First-principles data

r²SCAN+U run on BaO8V3 (#11), neutral vacant barium site, in the barium-rich limit finished: Δμ_tot = 0.0 μ_B
r²SCAN+rVV10 run on Ag2BeSe4Sn (#82), neutral vacant tin site, in the tin-rich limit finished: Δμ_tot = 0.0 μ_B
r2SCAN meta-GGA run on benitoite-type barium zirconium silicate, neutral vacant silicon site, in the silicon-rich limit finished: Δμ_tot = 0.0 μ_B
r²SCAN+U run on IrMnO6Sr (#149), neutral vacant manganese site, in the manganese-rich limit finished: Δμ_tot = 1 μ_B
r²SCAN+U run on LTO La2NiO4, neutral vacant lanthanum site, in the lanthanum-rich limit finished: Δμ_tot = 1 μ_B
r2SCAN meta-GGA run on normal spinel magnesium orthostannate, neutral vacant tin site, in the tin-rich limit finished: Δμ_tot = 0.0 μ_B